DFT results

## gas-phase reaction HfMe → Hf + Me
a collision-limit estimate on ωB97M-V//PBE0-D3(BJ) results
remark: not checked against measurements; spin-orbit coupling is treated only roughly
upper-limit estimate of log10(k∞ / s⁻¹) at T = 200 °C: -13.6
upper-limit estimate of log10(k∞ / s⁻¹) at T = 300 °C: -8.5
upper-limit estimate of log10(k∞ / s⁻¹) at T = 400 °C: -4.9